First-principles data

3C-SiC in F-43m, Fe on C's site, neutral, Fe relaxed off the site, like an interstitial beside a vacancy, 1e20 defects/cm³
functional: HSE06 (partly with r2SCAN force constants) + T-matrix and Boltzmann transport
remark: the same calculation in r2SCAN missed its lab check; from a small supercell, whose images affect the defect strongly
mean phonon-defect scattering rate from the mass change alone (2 THz): 0.18 ns⁻¹
mean phonon-defect scattering rate from the mass change alone (3 THz): 1.1 ns⁻¹
mean phonon-defect scattering rate from the mass change alone (4 THz): 4.6 ns⁻¹
mean phonon-defect scattering rate from the mass change alone (6 THz): 60 ns⁻¹
mean phonon-defect scattering rate from the mass change alone (8 THz): 120 ns⁻¹
mean phonon-defect scattering rate from the mass change alone (12 THz): 45 ns⁻¹

β-Ga2O3, Zn_Ga, tetrahedrally coordinated Ga site, charge state -1, free-carrier scattering neglected, defect concentration 1 × 10²⁰ cm⁻³
functional: r2SCAN + T-matrix and Boltzmann transport
remark: this method missed its lab check on dopants that give free carriers; the longest shear waves are probably too slow
mean phonon-defect scattering rate from the mass change alone (1 THz): 0.00031 ns⁻¹

c-In2O3, Zn_In, In site with C2 symmetry, charge state -1, free-carrier scattering neglected, defect concentration 1 × 10²⁰ cm⁻³
functional: PBEsol (partly with r2SCAN force constants) + T-matrix and Boltzmann transport
remark: the same calculation in r2SCAN missed its lab check on dopants that give free carriers
mean phonon-defect scattering rate from the mass change alone (0.5 THz): 0.0031 ns⁻¹
mean phonon-defect scattering rate from the mass change alone (1 THz): 0.049 ns⁻¹
mean phonon-defect scattering rate from the mass change alone (1.5 THz): 0.24 ns⁻¹
mean phonon-defect scattering rate from the mass change alone (2 THz): 0.80 ns⁻¹
mean phonon-defect scattering rate from the mass change alone (3 THz): 4.5 ns⁻¹
mean phonon-defect scattering rate from the mass change alone (4 THz): 18 ns⁻¹

ZnInGaO4 in R3m, No. 160, Cr_In, ordered structure, neutral charge state, 3 unpaired electrons, defect concentration 1×10²⁰ cm⁻³
functional: PBEsol (partly with r2SCAN force constants) + T-matrix and Boltzmann transport
remark: the same calculation in r2SCAN missed its lab check; leaves out scattering by the defect's spin or reorientation; the real, disordered material conducts heat much less well
mean phonon-defect scattering rate from the mass change alone (0.5 THz): 0.0049 ns⁻¹
mean phonon-defect scattering rate from the mass change alone (1 THz): 0.073 ns⁻¹
mean phonon-defect scattering rate from the mass change alone (1.5 THz): 0.40 ns⁻¹
mean phonon-defect scattering rate from the mass change alone (2 THz): 0.89 ns⁻¹
mean phonon-defect scattering rate from the mass change alone (3 THz): 10 ns⁻¹
mean phonon-defect scattering rate from the mass change alone (4 THz): 19 ns⁻¹

ZnO, As_Zn, 1×10²⁰ cm⁻³ of defects in the +3 charge state, neglecting phonon-carrier scattering
functional: r2SCAN + T-matrix and Boltzmann transport
remark: this method missed its lab check on dopants that give free carriers
mean phonon-defect scattering rate from the mass change alone (1.5 THz): 0.023 ns⁻¹
mean phonon-defect scattering rate from the mass change alone (2 THz): 0.090 ns⁻¹
mean phonon-defect scattering rate from the mass change alone (3 THz): 1.3 ns⁻¹
mean phonon-defect scattering rate from the mass change alone (4 THz): 1.5 ns⁻¹

AlN, Be_Al, 1×10²⁰ cm⁻³ of defects in the -1 charge state, neglecting phonon-carrier scattering
functional: PBEsol (partly with r2SCAN force constants) + T-matrix and Boltzmann transport
remark: the same calculation in r2SCAN missed its lab check on dopants that give free carriers
mean phonon-defect scattering rate from the mass change alone (2 THz): 0.056 ns⁻¹
mean phonon-defect scattering rate from the mass change alone (3 THz): 0.27 ns⁻¹
mean phonon-defect scattering rate from the mass change alone (4 THz): 0.83 ns⁻¹
mean phonon-defect scattering rate from the mass change alone (6 THz): 4.3 ns⁻¹
mean phonon-defect scattering rate from the mass change alone (8 THz): 23 ns⁻¹
mean phonon-defect scattering rate from the mass change alone (12 THz): 81 ns⁻¹

GaAs, Mo_Ga, 1×10²⁰ cm⁻³ of defects in the -1 charge state, neglecting phonon-carrier scattering
functional: HSE06 (partly with r2SCAN force constants) + T-matrix and Boltzmann transport
remark: the same calculation in r2SCAN missed its lab check on dopants that give free carriers; the change in the bonds probably reaches beyond the atoms calculated; from a small supercell, whose images affect the defect strongly
mean phonon-defect scattering rate from the mass change alone (0.5 THz): 0.0015 ns⁻¹
mean phonon-defect scattering rate from the mass change alone (1 THz): 0.032 ns⁻¹
mean phonon-defect scattering rate from the mass change alone (1.5 THz): 0.28 ns⁻¹
mean phonon-defect scattering rate from the mass change alone (2 THz): 2.8 ns⁻¹
mean phonon-defect scattering rate from the mass change alone (3 THz): 4.3 ns⁻¹
mean phonon-defect scattering rate from the mass change alone (4 THz): 0.73 ns⁻¹

alpha-Al2O3 in R-3c, No. 167, Mn_Al, 1 × 10^20 defects per cm^3, each with charge -1 and 5 unpaired electrons, no phonon scattering by free carriers
functional: PBEsol (partly with r2SCAN force constants) + T-matrix and Boltzmann transport
remark: the same calculation in r2SCAN missed its lab check on dopants that give free carriers; leaves out scattering by the defect's spin or reorientation
mean phonon-defect scattering rate from the mass change alone (2 THz): 0.096 ns⁻¹
mean phonon-defect scattering rate from the mass change alone (3 THz): 0.60 ns⁻¹
mean phonon-defect scattering rate from the mass change alone (4 THz): 2.7 ns⁻¹
mean phonon-defect scattering rate from the mass change alone (6 THz): 45 ns⁻¹
mean phonon-defect scattering rate from the mass change alone (8 THz): 65 ns⁻¹
mean phonon-defect scattering rate from the mass change alone (12 THz): 30 ns⁻¹